Calculated properties

formula, case, functional, remark, C_Q (e²qQ/h) of ¹¹⁵In [MHz], asymmetry parameter η of the electric field gradient tensor
amorphous InGaZnO4 with a low mass density of 4.75 g cm⁻³, "In atom (with a share of the trapped electrons; neighbours O at 2.06, 2.08 and 2.15 Å; nearest metal In at 2.77 Å; 2.06 Å from the defect) at an O vacancy holding one H (charge -1; as H on metal; the missing O was bonded to 2 In and 1 Zn; nearest metals In at 2.1 Å, In at 2.1 Å, Zn at 2.2 Å, Zn at 2.7 Å and Zn at 3.6 Å)", LAK on r²SCAN geometries, "such values missed their lab check, which had only other elements; a learned potential made the glass; metals trap two of the electrons, and in HSE06 such forms are almost never as stable as charge +1", -248, 0.41